Calculated properties

Ta2N3 in #115, element: N, at: M by PBEsol, harmonic => 1D u_rms (N, 298 K, PBEsol) 0.056 Å